First-principles data

* NbPt4 (I4/m, #87): DFT-LDA lowest optical phonon at the zone centre (negative if imaginary) 108.0 cm⁻¹